DFT results

the gas-phase reaction HfCpCl3 + cyclo[OSiH2OSiH2OSiH2OSiH2] → Hf(OSiH2OSiH2OSiH2OSiH2Cl)CpCl2 (second reactant: a molecular model of a siloxane ring of four Si; surface modeled: silica) was studied in PBE0-D3(BJ)//ωB97X-D3(BJ) (remark: not checked against measurements), where its enthalpy of reaction at 298 K equals -1.2 kJ mol⁻¹.